Q: What does DFT (PBEsol) give for tetragonal Nb2 Rh3 Zn1 in P4/mmm?
A: The lowest ω_opt(Γ) (< 0 if imaginary) is 94.14 cm-1.

Task: estimate the PET-MAD-S 1.6 (machine-learned potential) result for the (10-10) surface of hexagonal Al3 Pd2 Sc3 Si1 in P-62m (6.1 Å film).
Answer: surface formation energy 1.6 J/m²

Q: What does optPBE-vdW give for the (110) surface of BaCa2Mg in P4mm (8.7 Å film) (remark: doubtful: it includes the strain energy of another functional's geometry)?
A: The surface formation energy is 0.5 J/m².

Q: What does DFT (r2SCAN) give for the (101) surface of ThCr2Si2-type RbCo2Se2 in I4/mmm (11.0 Å film)?
A: The work function φ is 4.2 eV.

Task: estimate the SevenNet-l3i5 (machine-learned potential) result for trigonal Al2 Ge2 Nd1 in P-3m1.
Answer: E_f -0.5 eV/atom

Task: estimate the DFT (r2SCAN) result for In substituting for Tl (site 2 of 2) in NaTl3Cu4Te2O12 in C2/m (1 in 6) (remark: not the ground state).
Answer: unit cell dimension a 13.06 Å, length of lattice vector b 9.385 Å, c 5.238 Å, average distance from the impurity site to the 6 nearest atoms 2.674 Å and per-atom volume change ΔV/V_0 0.157 %

Q: What does rVV10 give for a neutral Sc-on-P antisite in Sc2Rh5P2 in P4/mmm (36-atom cell, from the pure elements) (remark: doubtful: it includes the strain energy of another functional's geometry)?
A: The energy of formation is 2.8 eV.

Q: What does rMS-RPBEl give for a neutral Nb-on-Mo antisite (Nb_Mo) (site 4 of 4) in cubic Mo15 Nb1 in Pm-3m (32-atom cell, Nb-rich) (remark: doubtful: it includes the strain energy of another functional's geometry)?
A: The energy of formation is -0.4 eV.